Calculations on Ga1 Ir2 Mn4 Os1 in I-4m2, No. 119 with r2SCAN meta-GGA yield a formation energy of -0.24 eV/atom.
With r2SCAN meta-GGA, we obtain for Co7 Cr1 Ga16 in P4/mmm, No. 123 a formation energy of -0.14 eV/atom.
Calculations on In3 O6 W1 in R3, No. 146 with r2SCAN+U yield a formation energy of -1.82 eV/atom.
Calculations on Fe1 O6 Sc3 in Ia-3, No. 206 with r2SCAN+U yield a formation energy of -3.36 eV/atom.
Calculations on K1 La1 Mo1 O6 Ta1 in F-43m, No. 216 with r2SCAN meta-GGA yield a formation energy of -2.83 eV/atom.
With r2SCAN+rVV10, we obtain for Cl6 Pt1 W1 in P-1, No. 2 a formation energy of -0.88 eV/atom.
Calculations on CrB-type VB in Cmcm with r2SCAN meta-GGA yield a formation energy of -0.92 eV/atom. Measurements on it find a formation enthalpy of -138.49 kJ/mol (298 K).
Calculations on WAl2As4 in Pmn21 with r2SCAN+rVV10 yield a formation energy of -0.29 eV/atom.
With r2SCAN meta-GGA, we obtain for Co2 Ir1 Ru1 in I-4m2, No. 119 a formation energy of 0.12 eV/atom.
With r2SCAN meta-GGA, we obtain for Ge2 Mn1 Re1 in P21, No. 4 a formation energy of -0.01 eV/atom.
Calculations on Fe1 In1 Mg3 N4 in P1, No. 1 with r2SCAN meta-GGA yield a formation energy of -0.57 eV/atom.
Calculations on Ga4 Ge3 in C2/m, No. 12 with r2SCAN meta-GGA yield a formation energy of 0.06 eV/atom.
With r2SCAN meta-GGA, we obtain for Ni2 Si2 Y1 Zr1 in P-6m2, No. 187 a formation energy of -0.87 eV/atom.
With r2SCAN meta-GGA, we obtain for lithium iodide in P63/mmc, No. 194 a formation energy of -1.36 eV/atom. Experiment gives LiI (cubic, Fm-3m) a formation enthalpy of -270.3 kJ/mol (298 K).
Calculations on La2 Sb4 Sr3 in P63/mmc, No. 194 with r2SCAN meta-GGA yield a formation energy of -1.20 eV/atom.
Calculations on AgAuRu2Se5 in Pc with r2SCAN+rVV10 yield a formation energy of -0.34 eV/atom.
With DFT (PBEsol), we obtain for Be1 Co4 Pd6 Pt4 in I4/mmm, No. 139 a formation energy of -0.13 eV/atom.
Calculations on Ba2 Bi2 O1 Se4 in P21/m, No. 11 with r2SCAN meta-GGA yield a formation energy of -1.47 eV/atom.
Calculations on N2 Ta1 Zn1 in Fd-3m, No. 227 with r2SCAN meta-GGA yield a formation energy of -0.60 eV/atom.
Calculations on Co1 Ga1 O3 in R3c, No. 161 (no spin) with r2SCAN+U yield a formation energy of -1.65 eV/atom.
Calculations on Cu6 Sn1 Zn1 in P21/m, No. 11 with r2SCAN meta-GGA yield a formation energy of -0.01 eV/atom.
With r2SCAN meta-GGA, we obtain for Sn2 Ti1 W1 in P21/m, No. 11 a formation energy of 0.19 eV/atom.
With r2SCAN meta-GGA, we obtain for Hf1 Te1 in I41md, No. 109 a formation energy of -0.74 eV/atom.
Calculations on H4 K2 Mg1 in I4/mmm, No. 139 with r2SCAN meta-GGA yield a formation energy of -0.35 eV/atom.